Calculated properties

compound & symmetry & system & method & strain energy [meV per atom] & mean in-plane stress σ∥ (positive = tensile) [GPa] \\
\hline
rhombohedral ordered In0.6Al0.4As & R3m, No. 160 & biaxially strained by +1% in the (0001) plane & GFN1-xTB (tight binding) & 1.324 & 0.836 \\